Computed values

[GGA-PBE] potassium lanthanum tin oxide KLaSn₂O₆ (space group Amm2), +1% biaxial strain in the (010) plane: electron effective mass = 0.18 m₀
[MACE-MPA-0 (machine-learned potential)] Ge₂Sb₂Te₅ (space group Cm), +3% uniaxial strain along [001]: average volume per atom = 33.0 A^3/atom
[GGA-PBEsol] SnGeCS (space group R3m): mass density = 5.125 g/cm3, average nearest-neighbor distance ⟨d_NN⟩ = 2.191 Å, a-axis length = 4.034 Å, c = 16.24 Å, S-site bond length averaged over the 4 nearest neighbours = 2.433 Å
[LDA] Ca-Mg-Bi compound CaMg₂Bi₂ (space group P3̄m1) (remark: doubtful): electron effective mass = 0.28 m₀
[GGA-PBEsol] magnesium titanium oxide MgTi₂O₄ (space group Fd3̄m), -1% biaxial strain in the (001) plane: net magnetization = 0.04 μB per atom
[r²SCAN] Hg₃Cd₃SeTe₅ (space group P3m1): ΔH_f = -0.39 eV atom⁻¹
[WC] yttrium niobium oxide Y₃NbO₇ (space group Cmmm): theoretical band gap = 2.67 eV
[PET-OMAD-S (machine-learned potential)] GaAl2PAs2 (space group I-4m2), +2% biaxial strain in the (001) plane: lowest zone-center optical phonon frequency (negative if imaginary) = 78.92 cm-1
[r²SCAN] scandium nitride ScN (space group Fm3̄m), on the lattice of InN: arithmetic mean of the Voigt and Reuss shear moduli = 123.9 GPa, Young's modulus (Voigt–Reuss–Hill average) = 285.7 GPa, C11 = 247.5 GPa, C12 = 81.95 GPa, C44 = 162.4 GPa
[GGA-PBEsol] lithium copper lead nitride LiCuPbN₂ (space group P4̄m2), at 4 GPa: average volume per atom = 12.3 A^3/atom
[HSE] ruthenium iron sulfide RuFeS₄ (space group P2/m), +1.5% biaxial strain in the (010) plane, other dimensions held: theoretical band gap = 1.81 eV
[BLYP] lead cadmium selenide PbCdSe₂ (space group P3m1): theoretical minimum direct energy gap = 1.487 eV
[GFN1-xTB (tight binding)] 2H-GaAs: arithmetic mean of the Voigt and Reuss shear moduli = 29.97 GPa, Young's modulus (Voigt–Reuss–Hill average) = 76.21 GPa, energy relative to zinc blende = 3.64 meV atom⁻¹, Poisson's ratio (Voigt–Reuss–Hill average) = 0.271, Vickers hardness (empirical model) = 4.526 GPa, polycrystalline P-wave velocity = 4.375 km/s; vs measured: GaAs (F-43m): Young's modulus = 124 GPa, Poisson's ratio = 0.24; GaAs (cubic, F-43m): Knoop hardness = 750 kgf/mm² (298 K), longitudinal speed of sound = 5.2 km/s; GaAs (phase not stated): shear modulus = 46.6 GPa (isotropic average)
[SevenNet-l3i5 (machine-learned potential)] Ag₃Bi₂SbS₆ (space group P3̄m1): ΔH_f = -0.20 eV atom⁻¹
[PET-OMat-S (machine-learned potential)] VWCr2N2 (space group P4mm): ΔH_f = -0.47 eV atom⁻¹
[WC] MoS2, sheet, -2.4% biaxial strain in its plane: ionisation energy = 5.86 eV
[GGA-PBEsol] TaSiCSn (space group Pmm2): ΔH_f = 0.52 eV atom⁻¹
[rev-vdW-DF2] niobium tungsten molybdenum sulfide NbWMo₂S₈ (space group Pmm2): average DOS within approximately ±0.4 eV of the Fermi level = 0.300 states/eV per atom, arithmetic mean of the Voigt and Reuss shear moduli = 39.65 GPa, Young's modulus (Voigt–Reuss–Hill average) = 98.59 GPa, Poisson's ratio (Voigt–Reuss–Hill average) = 0.243
[HSE03] scandium oxide Sc₂O₃ (space group R3̄c): theoretical minimum direct energy gap = 6.021 eV; vs measured: Sc2O3 (bixbyite, Ia-3): band gap = 6.3 eV
[MACE-MPA-0 (machine-learned potential)] GeZr₂O₆ (space group Immm), at 4 GPa: average volume per atom = 10.6 A^3/atom
[PET-OMat-S (machine-learned potential)] Ir-Cu compound IrCu (space group P4/mmm) (remark: without LO-TO splitting): highest optical phonon frequency at Γ = 236 cm-1
[HSE] rutile TiO₂, +0.75% biaxial strain in the (100) plane: theoretical band gap = 3.32 eV; vs measured: unstrained TiO2 (rutile, P42/mnm): band gap = 3.0 eV (bulk)
[GFN1-xTB (tight binding)] ordered GaAs₀.₈₇₅P₀.₁₂₅ (space group P3m1) (remark: without LO-TO splitting): highest optical phonon frequency at Γ = 315 cm-1
[mBJ] In2SiGeO7 (space group Cm): electron effective mass = 0.40 m₀